DFT results

a photodiode's simulation (drift-diffusion, with HSE06's gap and carriers and r²SCAN+rVV10's spectrum) predicts that PbSe$_3$ [No. 11] has a photodiode cut-off frequency of 8.02 GHz, an efficiency-bandwidth product of 8.02 GHz, a photocurrent density at saturation of 631.8 A/cm² and a quantum efficiency η at λ = 980 nm of 100 %.

DFT (r2SCAN) gives KSr$_3$Ti$_2$Ta$_2$O$_{12}$ [No. 115] a density ρ of 6.34 g/cm³, an E$_{compound}$ − E$_{competing}$ phases of -1 meV atom⁻¹, a cohesive energy per atom of 6.56 eV per atom and a N(E$_F$) of 0.20 per eV per atom.

Eliashberg theory (on r²SCAN's linear response, with PBEsol's spin-orbit correction) predicts that TlBi [P21/m] (spin-orbit: if heavy) has a ξ$_0$ (clean limit, r2SCAN + any SOC correction) of 43 nm, a relative spread of the superconducting gap over the Fermi surface (r2SCAN, with any SOC correction) of 18 % and an electron–phonon coupling constant times mean square phonon energy (r2SCAN, including any spin–orbit correction) of 36 meV².

DFT (PBEsol) gives the (110) Pd$_4$H$_3$ surface [No. 65] a surface energy γ of 1.04 J m⁻².